Compound	Symmetry	System	Theory	Remark	ΔEf [eV]
tetragonal Ca-Mg-Sn compound CaMgSn6	P4/mmm, No. 123	neutral vacancy on the Ca sublattice, relative to the pure elements, supercell of 32 atoms	PBEsol	-	1.95
tetragonal Co-Cu-Al compound Co3CuAl2	P4mm, No. 99	neutral vacancy on the Al sublattice (next to 4 Al, 6 Co and 4 Cu), relative to the pure elements, supercell of 24 atoms	HSE06	doubtful: it includes the strain energy of another functional's geometry	0.56
tetragonal Pd-Ni compound Pd2Ni	I4/mmm, No. 139	neutral H interstitial, 27-atom host supercell, Pd-rich regime	r2SCAN+rVV10	doubtful: the cells may be in different spin or electronic states, so their differences needn't come from the stated change	-0.05
tetragonal Ir-Rh compound Ir2Rh	P4/mmm, No. 123	neutral vacancy on the Rh sublattice, 54-atom host supercell, Ir-rich regime	HSE06	doubtful: it includes the strain energy of another functional's geometry	2.59
hexagonal Ti-Pd-In compound TiPdIn	P6_3/mmc, No. 194	neutral In-on-Ti antisite defect, relative to the pure elements, supercell of 36 atoms	MACE-MPA-0 (machine-learned potential)	-	0.37
orthorhombic In-Sn compound In3Sn5	Pmmm, No. 47	neutral vacancy on the In sublattice (next to 2 In and 10 Sn), 32-atom host supercell, In-rich regime	BEEF-vdW	doubtful: it includes the strain energy of another functional's geometry	0.22
RhNiAuIn	F-43m	neutral Au-on-Ni antisite, 32-atom cell, from the pure elements	HSE06	doubtful: it includes the strain energy of another functional's geometry	0.10
monoclinic HfBr2I2	P2/c, No. 13	neutral vacancy on the Br sublattice, relative to the pure elements, supercell of 30 atoms	SevenNet-l3i5+D3(BJ) (machine-learned potential)	-	2.24